When Ir3TeBr7 in P3m1 is calculated with r²SCAN+rVV10, the ΔH_f is -0.35 eV atom⁻¹.